Calculations on a CdPbSSe(112̄0) slab [R3m] (8.0 Å thick) with HSE06@PBE yield a calculated smallest direct gap of 2.606 eV.
With HSE03, we obtain for the (001) surface of InAs [Pa-3] (7.5 Å film) (remark: doubtful: the cells may differ in a second way, such as a distortion that only some of them made, so their differences needn't come from the stated change) a calculated smallest direct gap of 1.563 eV. Measurements on bulk InAs (F-43m) find a band gap of 0.35 eV (300 K).